| formula | system | functional | remark | result |
|---|---|---|---|---|
| BPSG dielectric containing three boron and two phosphorus atoms per 14 silicon atoms (represented by Si28B6P4O75) | reaction P-O + HF → P-F + H-O of one molecule with one P-O bond, search over bonds of this kind, lowest result | rev-vdW-DF2 on r2SCAN+rVV10 geometries | the same calculation in r2SCAN+rVV10 missed its lab check on reaction energies; the glass is a bond-switching model | product-state energy with the free molecule plus empty glass as the zero of energy (negative = more stable) -0.57 eV |
| otherwise clean Si(001)-2×1, with its top layer of Ge | reaction PH* → P* + H* (decomposition of an adsorbed fragment; the group's H moves to a surface Ge atom that is bonded to its site) bridging neighbouring atoms of two dimers in one row (Ge and Ge), 2.36 nm² cell | RPBE//r2SCAN+rVV10 | not checked against measurements; other bonds change too; the path was followed in a higher electronic state; the surface rearranged as it relaxed | reaction energy (ΔE_rxn) 0.18 eV |
| the reaction CH3NC(CH3)N* + O* → CH3C(N)NCH2* + OH* on Cu(111) | - | optB88-vdW//rev-vdW-DF2 | not checked against measurements | reaction energy E_rxn, non-interacting separate adsorbates 0.24 eV |
| mono-F-terminated Si(100)-(2×1) (one F bonded to each dimer atom) | etch step (*Ge)2SiF2 + F2(g) → (*Ge)SiF3 + *GeF (F2 breaking the Si-Ge back bond; once the site has reacted with 1 F2; Ge in place of three of the site's Si neighbours), simulation cell with a 1.18 nm² cross-section parallel to the surface | HSE06-D3(BJ)//r2SCAN+rVV10 | not checked against measurements | E_rxn at the lowest-energy site found, separated reactants → product -6.89 eV |
| Si0.75Ge0.25(001)-(2×1) at the Si in-plane lattice parameter (ε = −1.0%), otherwise clean | reaction H* + H* → H2(g) (recombinative desorption) at neighbouring atoms of two dimers in one row (Si-H and Si-H), cell cross-section 2.36 nm² parallel to the surface | rev-vdW-DF2//r2SCAN+rVV10 | not checked against measurements; one random arrangement of the alloy | energy of reaction to the separated products 1.51 eV; surface reaction energy excluding product desorption 1.45 eV; desorption energy of the gaseous product 0.06 eV |
| conversion of the ring species cyclo[C(CH2CH3)CH2CH2CH2CH2]* to cyclo[C(CH2CH3)CH2CH2CH2CH]* with release of H* onto Ni(111) | - | rev-vdW-DF2 | not checked against measurements | reaction energy E_rxn, non-interacting separate adsorbates -0.63 eV |
| POF3(ads) → PF2O(ads) + F(ads) on the Rh(211) surface | - | r2SCAN+rVV10//rev-vdW-DF2 | not checked against measurements; the slab's lower magnetic state isn't used | reaction energy E_rxn, non-interacting separate adsorbates -1.14 eV |
| disordered RuO2 layer on Ru(0001), with 3.8 OH per nm² (a model of ruthenium's native oxide) | reaction MoOCl4 → MoOCl3* + Cl*, cell footprint 1.57 nm² | rev-vdW-DF2//r2SCAN+rVV10 | not checked against measurements; its electronic state is in doubt; one patch of a glass that a learned potential made | ΔE_r for forming the adsorbed products from the non-interacting reactants, with the surface annealed -1.64 eV |
| the reaction cyclo[C(C)CHCHCHCH]* → cyclo[C(C)CCHCHCH]* + H* on Ru(0001) | - | r2SCAN+rVV10//rev-vdW-DF2 | not checked against measurements | reaction energy E_rxn, non-interacting separate adsorbates 0.22 eV |
| the reaction COOH* → CO* + OH* on Al/Ir-terminated IrAl(110) | - | RPBE//rev-vdW-DF2 | not checked against measurements | reaction energy E_rxn, non-interacting separate adsorbates -0.81 eV |
| conversion of the ring species cyclo[C(CH3)CH2CH2CH2CH2CH]* to cyclo[C(CH3)CH2CH2CH2CHCH]* with release of H* onto Mo(110) | - | RPBE//rev-vdW-DF2 | not checked against measurements | reaction energy E_rxn, non-interacting separate adsorbates -0.39 eV |
| bare TiN(100) | reaction AcOH → OAc* + H* (by O-H scission, with the H going to the surface's N; AcOH = acetic acid), 1.16 nm² cell | r2SCAN+rVV10 | not checked against measurements | reaction energy from the separated reactants to the adsorbed products -1.87 eV |
| the reaction SiClI2* → SiI2* + Cl* on Si-terminated tetragonal WSi2(112) | - | r2SCAN+rVV10//rev-vdW-DF2 | not checked against measurements; a pose with a barely broken bond is lower | reaction energy E_rxn, non-interacting separate adsorbates -0.59 eV |
| a-Si3N4 with 4.3 NH2/nm² and 4.3 NH/nm² | reaction N-H* + Ru(tmm)(CO)3 → N-Ru(CO)3(tmm·H)* (Ru(tmm)(CO)3 = tricarbonyl(trimethylenemethane)ruthenium) at a full inhibitor layer of methanesulfonic acid (bound by MeSO3H + NH2* → CH3SO3* + NH3; 3.4 per nm²), cell footprint 1.16 nm² | HSE06-D3(BJ)//r2SCAN+rVV10 | not checked against measurements; its edge-sharing tetrahedra may be unusually reactive; one patch of a glass that a learned potential made; the slab has a lower form | reaction energy from the separated reactants to the adsorbed products 0.91 eV |
| a-Al2O3 slab with 7.2 surface OH per nm² | reaction O-H* + MoCl5 → O-MoCl4* + HCl at a full inhibitor layer of pyrrole (bound by pyrrole + OH* → C4H4N* + H2O; 2.7 per nm²), less one molecule per cell,, cell footprint 1.11 nm² | HSE06-D3(BJ)//r2SCAN+rVV10 | not checked against measurements; its electronic state is in doubt; one patch of a glass that a learned potential made; the separated products may be too high; the slab has a lower form | reaction energy including product desorption, relative to the separated reactants -1.12 eV |
| MoO2(NH)Br* → MoO2(NH)* + Br* on the Mo/N-terminated β-Mo2N(001) surface | - | RPBE//rev-vdW-DF2 | this method puts whole depositions too far uphill; the program warned about an electronic state | reaction energy E_rxn, non-interacting separate adsorbates -0.04 eV |
| Al(N(CH3)2)2Cl* → Al(N(CH3)2)2* + Cl* on the Al/Ni-terminated NiAl(110) surface | - | RPBE//rev-vdW-DF2 | this method puts whole depositions too far uphill | reaction energy E_rxn, non-interacting separate adsorbates 0.77 eV |
| *Mo(CO)4 → *Mo(CO)3 + *CO on the Si-terminated (110) facet of Mo3Si | - | optB88-vdW//rev-vdW-DF2 | this method puts whole depositions too far uphill | reaction energy E_rxn, non-interacting separate adsorbates -0.74 eV |
| the reaction NH* → H* + N* on Al/Rh-terminated RhAl(110) | - | rev-vdW-DF2 | not checked against measurements | reaction energy E_rxn, non-interacting separate adsorbates 0.63 eV |
| a-SiO2 slab with 4.1 surface OH per nm² | reaction O-H* + RuO4 → O-RuO3(OH)*, cell footprint 1.45 nm² | rev-vdW-DF2//r2SCAN+rVV10 | not checked against measurements; one patch of a glass that a learned potential made; the slab has a lower form | reaction energy from the separated reactants to the adsorbed products 0.62 eV |
| reaction cyclo[C(CH3)(SiH)CHCHCHCH]* → (MeCp)* + SiH* on Sc/Si-terminated ScSi(010) (axes c < a < b) | - | r2SCAN+rVV10//rev-vdW-DF2 | not checked against measurements; the program warned about an electronic state | reaction energy E_rxn, non-interacting separate adsorbates -1.76 eV |
| decomposition of adsorbed CHCC to adsorbed CH and adsorbed C2 on Al/Co-terminated CoAl(110) | - | RPBE//rev-vdW-DF2 | not checked against measurements; the program warned about an electronic state | reaction energy E_rxn, non-interacting separate adsorbates -0.08 eV |
| decomposition of adsorbed SiH3N(C(CH3)(NCH3))(CH3) to adsorbed SiH2N(C(CH3)(NCH3))(CH3) and adsorbed H over Ni-terminated δ-Ni2Si(100) (indexed with b < a < c) | - | rev-vdW-DF2 | not checked against measurements | reaction energy E_rxn, non-interacting separate adsorbates -0.35 eV |
| SiBrCl2* → SiCl2* + Br* on the Si-terminated TaSi2(10-12) surface | - | RPBE//rev-vdW-DF2 | not checked against measurements | reaction energy E_rxn, non-interacting separate adsorbates -0.32 eV |
| vitreous MgSiO3 | reaction Mg-O + HF → Mg-F + H-O of one molecule with one Mg-O bond, at a representative 2.35 Å Mg–O bond, with the attacked Mg coordinated by 6 O, and the leaving O by 1 Si and 3 Mg at 79°, 113° and 126° to that bond | r2SCAN+rVV10 | this method missed its lab check on reaction energies; a learned potential made the glass; other bonds change too; the search is unsure in glasses with a metal; the molecule falls apart with no barrier | product-state energy with the free molecule plus empty glass as the zero of energy (negative = more stable) -0.66 eV |
| the reaction Ta(CH3O)3N* → Ta(CH3O)3* + N* on N-terminated ε-TaN(10-11) | - | rev-vdW-DF2 | this method puts whole depositions too far uphill | reaction energy E_rxn, non-interacting separate adsorbates 0.81 eV |
| amorphous TiO2 with 4.1 OH per nm² | reaction O-H* + Hf(NMe2)4 → O-Hf(NMe2)3* + HNMe2 (Hf(NMe2)4 = tetrakis(dimethylamido)hafnium) at a full inhibitor layer of butanethiol (bound by BuSH + OH* → C4H9S* + H2O; 2.7 per nm²), less one molecule per cell,, 1.46 nm² cell | HSE06-D3(BJ)//r2SCAN+rVV10 | not checked against measurements; one patch of a glass that a learned potential made | reaction energy from the separated reactants to the adsorbed products -2.68 eV; reaction energy including product desorption, relative to the separated reactants -1.93 eV |
| *Al(C2H5)F2 → *AlF2 + *C2H5 on the Al-terminated (110) facet of Al3Ta | - | RPBE//rev-vdW-DF2 | this method puts whole depositions too far uphill | reaction energy E_rxn, non-interacting separate adsorbates 0.68 eV |
| SiFI* → SiF* + I* on the Si-terminated NbSi2(10-12) surface | - | RPBE//rev-vdW-DF2 | not checked against measurements | reaction energy E_rxn, non-interacting separate adsorbates -0.96 eV |
| reaction C2H5* → C2H4* + H* on Al-terminated θ-CuAl2(001) precovered with 4.1 C2H5 per nm² | 1.46 nm² of surface per periodic cell | r2SCAN+rVV10//rev-vdW-DF2 | not checked against measurements; the surface itself rearranges | reaction energy E_rxn, non-interacting separate adsorbates 0.11 eV |
| vitreous Ta3N5 | reaction Ta-N + HF → Ta-F + H-N of one molecule with one Ta-N bond, for one 2.16 Å bond chosen as representative, with 7 N around the Ta under attack and 4 Ta around the leaving N, at 101°, 102° and 138° to the bond | rev-vdW-DF2 on r2SCAN+rVV10 geometries | the same calculation in r2SCAN+rVV10 missed its lab check on reaction energies; a learned potential made the glass; other bonds change too; the search is unsure in glasses with a metal; the molecule falls apart with no barrier; the search may have missed a lower form | product-state energy with the free molecule plus empty glass as the zero of energy (negative = more stable) 0.62 eV |
| the reaction Al(acac)(CH3)2* → Al(acac)(CH3)* + CH3* on Co(0001) | acac: acetylacetonate | rev-vdW-DF2 | this method puts whole depositions too far uphill | reaction energy E_rxn, non-interacting separate adsorbates -0.63 eV |